Calculated properties

exit-channel complex of the gas-phase HfI$_{4}$ + Al(C$_{2}$H$_{5}$)$_{3}$ → Hf(C$_{2}$H$_{5}$)I$_{3}$ + Al(C$_{2}$H$_{5}$)$_{2}$I ligand exchange, in the singlet electronic state
functional: ωB97X-D3(BJ)
Al-I internuclear distance for the bond formed in going from reactants to products: 2.64 Å
Mayer bond order of the Al–I bond formed in the reaction: 0.62